Computed values

Calculations on the silver niobium oxide AgNbO3 [No. 26] with an optimally tuned hybrid (PBE-based) yield a tuned share of exact exchange at short range of 42.8 % and a spread of the Wannier function that it's tuned on of 0.73 Å².
Calculations on Sb4TeS5 [Pmn21] with an optimally tuned hybrid (PBE-based) yield a tuned share of exact exchange at short range of 21.3 % and a spread of the Wannier function that it's tuned on of 2.64 Å².
With an optimally tuned hybrid (PBE-based), we obtain for MoMgTeO6 [No. 18] a tuned share of exact exchange at short range of 27.6 % and a spread of the Wannier function that it's tuned on of 1.00 Å².
With an optimally tuned hybrid (PBE-based), we obtain for LaTeCl [P4/nmm] a tuned share of exact exchange at short range of 31.8 % and a spread of the Wannier function that it's tuned on of 3.54 Å².
With an optimally tuned hybrid (PBE-based), we obtain for the zirconium molybdenum oxide ZrMo8O26 [No. 2] a tuned share of exact exchange at short range of 21.1 % and a spread of the Wannier function that it's tuned on of 1.16 Å².
Calculations on HgI2O6 [No. 14] with an optimally tuned hybrid (PBE-based) yield a tuned share of exact exchange at short range of 24.0 % and a spread of the Wannier function that it's tuned on of 1.01 Å².